Simulation summary

CCSD(T) with measured sublimation enthalpies gives the reaction Ru(Me-amd)2(CO)2(g) + 2 H2(g) → Ru(s) + 2 CH3CHNCH3(g) + C2H2(g) + 2 CO(g) + 2 NH3(g) (Me-amd: N,N'-dimethylacetamidinate) a reaction enthalpy at 298 K of 2.55 eV.
CCSD(T) with measured sublimation enthalpies predicts that the reaction Rh(MeCp)(chd)(g) → Rh(s) + chd(g) + cyclo[C(CH2)CHCHCHCH](g) + 1/2 H2(g) (chd: 1,3-cyclohexadiene) has a reaction enthalpy at 298 K of 1.30 eV.
ωB97M(2) with measured sublimation enthalpies gives Mo(s) formation from Mo(CH2CHCH2)4(g) and 6 HCHO(g) with 6 C2H2(g), 6 CO(g) and 10 H2(g) as by-products (remark: the same calculation in ωB97M-V missed its lab check) a reaction enthalpy at 298 K of 11.60 eV.